DFT results

Formula, Symmetry, Functional, ΔH_f [eV per atom], measured
rock-salt KBr, Fm-3m, r²SCAN+rVV10, -1.98, "formation enthalpy = -393.8 kJ/mol (single crystal, 298.15 K, solution calorimetry)"